DFT results

1. 3C-carborundum (F-43m), N_i, neutral charge state with 1 unpaired electron: r²SCAN on-site force constant of N along the softest direction 4.1 eV/Å², on-site IFC of N (intermediate axis) 42.9 eV/Å², maximum principal value of the onsite force-constant tensor Φii of the nitrogen atom 48.2 eV/Å²
2. elemental silicon, N_i, neutral charge state with 1 unpaired electron: r²SCAN on-site force constant of N along the softest direction 3.7 eV/Å², on-site IFC of N (intermediate axis) 24.4 eV/Å², maximum principal value of the onsite force-constant tensor Φii of the nitrogen atom 31.6 eV/Å²